GaAl₂As₃ (P3m1, #156), neutral As vacancy (V_As) (next to 3 Al and 1 Ga), supercell size: 24 atoms
functional: LDA
remark: doubtful: the moment doesn't fit the electron count, so bands are partly filled on this k-mesh
total magnetic moment per cell: 0.644 μ_B
largest single-site spin moment (m_max): 0.036 μ_B